Ti4NH (P-3m1) by r²SCAN → mass per unit volume 4.70 g/cm3, E_hull (compound itself excluded from the hull) 81 meV per atom, energy of cohesion 5.10 eV/atom, DOS at the Fermi level 0.96 per eV per atom
Mn3Nb(PO4)6 (R3) by r²SCAN → mass per unit volume 3.26 g/cm3, E_hull (compound itself excluded from the hull) 43 meV per atom, energy of cohesion 5.31 eV/atom, DOS at the Fermi level 0.39 per eV per atom
Fe4CoSiB2 (I4/mcm) by r²SCAN → mass per unit volume 7.11 g/cm3, E_hull (compound itself excluded from the hull) 82 meV per atom, energy of cohesion 5.28 eV/atom, DOS at the Fermi level 0.73 per eV per atom
LaRh (Cmcm) by r²SCAN → mass per unit volume 8.51 g/cm3, E_hull (compound itself excluded from the hull) 44 meV per atom, energy of cohesion 5.45 eV/atom, DOS at the Fermi level 0.34 per eV per atom
kesterite copper zinc tin selenide (I-4) by r2SCAN+rVV10 → mass per unit volume 5.71 g/cm3, E_hull (compound itself excluded from the hull) 8 meV per atom, energy of cohesion 3.47 eV/atom [observed: density 5.68 g/cm³ (tetragonal)]
Sc2IrO6 (P321) by r²SCAN → mass per unit volume 5.97 g/cm3, E_hull (compound itself excluded from the hull) 25 meV per atom, energy of cohesion 6.02 eV/atom
CoIn8Ga7Sb16 (I-42m) by r2SCAN+rVV10 → mass per unit volume 5.68 g/cm3, E_hull (compound itself excluded from the hull) 61 meV per atom, energy of cohesion 3.02 eV/atom, DOS at the Fermi level 0.11 per eV per atom
cerium monosilicide (Pnma) by r2SCAN+rVV10 → mass per unit volume 5.79 g/cm3, E_hull (compound itself excluded from the hull) -20 meV per atom, energy of cohesion 5.31 eV/atom, DOS at the Fermi level 1.09 per eV per atom [observed: density 5.67 g/cm³ (X-ray density)]
Ba2PtIn3 (Cm) by r²SCAN → mass per unit volume 7.34 g/cm3, E_hull (compound itself excluded from the hull) 48 meV per atom, energy of cohesion 3.52 eV/atom, DOS at the Fermi level 0.31 per eV per atom
In2GeSe (I-42d) by r2SCAN+rVV10 → mass per unit volume 5.42 g/cm3, E_hull (compound itself excluded from the hull) 13 meV per atom, energy of cohesion 3.32 eV/atom
antimony mononitride (Fm-3m), NM calculation by r²SCAN → mass per unit volume 7.41 g/cm3, energy of cohesion 2.71 eV/atom, DOS at the Fermi level 0.07 per eV per atom
Ag8Hg4Ge3VO16 (Cm) by r²SCAN → mass per unit volume 7.44 g/cm3, E_hull (compound itself excluded from the hull) 72 meV per atom, energy of cohesion 3.60 eV/atom, DOS at the Fermi level 0.05 per eV per atom
Ti3Rh2 (P4/mmm) by r²SCAN → mass per unit volume 7.67 g/cm3, E_hull (compound itself excluded from the hull) 70 meV per atom, energy of cohesion 5.64 eV/atom, DOS at the Fermi level 0.92 per eV per atom
La2Te2S (Pnma) by r2SCAN+rVV10 → mass per unit volume 6.10 g/cm3, E_hull (compound itself excluded from the hull) 14 meV per atom, energy of cohesion 5.41 eV/atom
Ba8Ta7O24 (P3m1) by r²SCAN → mass per unit volume 8.10 g/cm3, E_hull (compound itself excluded from the hull) 46 meV per atom, energy of cohesion 6.81 eV/atom, DOS at the Fermi level 0.12 per eV per atom
MnFe2Co3 (P4/mmm) by r²SCAN → mass per unit volume 8.27 g/cm3, E_hull (compound itself excluded from the hull) 2 meV per atom, energy of cohesion 4.67 eV/atom, DOS at the Fermi level 0.14 per eV per atom
scheelite-type samarium orthovanadate by r²SCAN → mass per unit volume 5.91 g/cm3, E_hull (compound itself excluded from the hull) 21 meV per atom
Li3Rh2Ga (Fddd) by r²SCAN → mass per unit volume 6.26 g/cm3, E_hull (compound itself excluded from the hull) 45 meV per atom, energy of cohesion 3.43 eV/atom, DOS at the Fermi level 0.34 per eV per atom
AgZnGaTe3 (Cm) by r2SCAN+rVV10 → mass per unit volume 5.87 g/cm3, E_hull (compound itself excluded from the hull) 17 meV per atom, energy of cohesion 2.93 eV/atom
HfCuGa (P6_3/mmc) by r²SCAN → mass per unit volume 10.84 g/cm3, E_hull (compound itself excluded from the hull) 44 meV per atom, energy of cohesion 4.82 eV/atom, DOS at the Fermi level 0.63 per eV per atom
V13Mo26C26Cl (R-3), NM calculation by r²SCAN → mass per unit volume 7.94 g/cm3, energy of cohesion 6.34 eV/atom, DOS at the Fermi level 0.467 per eV per atom
zinc blende gallium(III) antimonide, NM calculation by r2SCAN+rVV10 → mass per unit volume 5.59 g/cm3, energy of cohesion 3.12 eV/atom [observed: GaSb (F-43m): density 5.62 g/cm³ (298 K), cohesive energy 2.99 eV per atom (enthalpy of atomisation)]
ordered AlSe0.5S0.5 (P3m1) by rev-vdW-DF2 → mass per unit volume 2.62 g/cm3, E_hull (compound itself excluded from the hull) 276 meV per atom
CaIr2O6 (P-31m) by r²SCAN → mass per unit volume 7.46 g/cm3, E_hull (compound itself excluded from the hull) 15 meV per atom, energy of cohesion 5.11 eV/atom